Calculated properties

## In3AlN4 (Pm), +3% biaxial strain in the (001) plane
LAK results
CBM effective mass: 0.12 m_0

## HfSiC2 (P3m1), -2% uniaxial strain along [0001]
PBE results
CBM effective mass: 0.30 m_0

## Zr2N2O (I4/mmm)
PBEsol results
remark: doubtful
CBM effective mass: 0.31 m_0

## NaAgCl2 (P-3m1), -2.25% biaxial strain in the (0001) plane, other dimensions held
PBEsol results
CBM effective mass: 0.39 m_0

## ScGaB2N4 (P-42m), +1.6% uniaxial strain along [110], other dimensions held
PBEsol results
CBM effective mass: 1.05 m_0

## Sc2ZrHfO7 (Cmc21)
LDA results
CBM effective mass: 2.42 m_0

## Y3TaO7 (C2221), +1.5% biaxial strain in the (001) plane
PBEsol results
CBM effective mass: 1.14 m_0

## Ge4SSe3 (Pm), -1% uniaxial strain along [010]
PBE results
CBM effective mass: 0.25 m_0

## AgScO2 (I41/amd)
vdW-DF results
CBM effective mass: 0.35 m_0

## lutetium disilicate (C2/m)
PBEsol results
CBM effective mass: 0.46 m_0

## GaAlS3 (Cc), +0.75% biaxial strain in the (001) plane
GLLB-SC results
CBM effective mass: 0.40 m_0

## SbAlSe2Te (R3m)
LDA results
remark: doubtful: the gap is so narrow that the bands may be inverted
CBM effective mass: 0.22 m_0

## SnGe2SiO8 (Cmm2), +2% biaxial strain in the (001) plane
vdW-DF-cx results
CBM effective mass: 0.21 m_0

## silicon(IV) oxide (I-4m2), +0.75% biaxial strain in the (100) plane
PBEsol results
CBM effective mass: 0.63 m_0
measured: SiO2 (amorphous): electron mass 0.5 m_e (film, tunnelling effective mass, thermally grown thin oxide, Fowler-Nordheim tunnelling)

## Sc4InN5 (C2/m), +1% biaxial strain in the (001) plane
PBEsol results
CBM effective mass: 0.44 m_0

## chromous oxide (P42/mmc)
PBEsol results
CBM effective mass: 0.60 m_0

## W2Mo2Se3Te5 (P3m1), -1% uniaxial strain along [0001]
LDA results
remark: doubtful
CBM effective mass: 0.46 m_0

## Au2PbS3 (Cc), +1% uniaxial strain along [010]
PBE results
CBM effective mass: 0.34 m_0

## ScInN2 (Pmmn)
PW91 results
CBM effective mass: 0.24 m_0

## Zn3SeTe2 (P3m1)
PBE results
CBM effective mass: 0.08 m_0

## InGaAl2AsP2Sb (Pm)
PBEsol results
remark: doubtful: the gap is so narrow that the bands may be inverted
CBM effective mass: 0.13 m_0

## Ge2SSe (P21/m)
rev-vdW-DF2 results
CBM effective mass: 0.25 m_0

## molybdic anhydride, freestanding sheet, +1.5% biaxial strain in its plane
PBEsol results
CBM effective mass: 0.77 m_0

## MgHgZn2O4 (Ima2)
PBEsol results
remark: doubtful: the gap is so narrow that the bands may be inverted
CBM effective mass: 0.11 m_0

## 51R-SiC (R3m), -0.8% biaxial strain in the (0001) plane
PBE results
CBM effective mass: 0.49 m_0
measured: unstrained SiC (phase not stated): electron mass 0.6 m_e

## HfTi2GeO8 (Imm2), on the lattice of HfSn2GeO8
PBEsol results
CBM effective mass: 0.80 m_0

## BiAlO3 (R-3c)
PBE results
CBM effective mass: 0.44 m_0

## WMo3Te8 (Imm2), +1.2% uniaxial strain along [010]
rev-vdW-DF2 results
remark: doubtful: the k-mesh, or the interpolation on it, may be too coarse
CBM effective mass: 0.49 m_0

## In2GaAl2P5 (Cm), +1.5% biaxial strain in the (100) plane
PBEsol results
CBM effective mass: 0.42 m_0

## GeTeO4 (Cmmm), at 15 GPa
PBE+SOC results
remark: doubtful: the gap is so narrow that the bands may be inverted
CBM effective mass: 0.78 m_0

## zinc metasilicate (C2/m), -2.25% uniaxial strain along [010], other dimensions held
GLLB-SC results
CBM effective mass: 0.39 m_0

## TlAlPAs (Cc)
PBEsol results
CBM effective mass: 0.04 m_0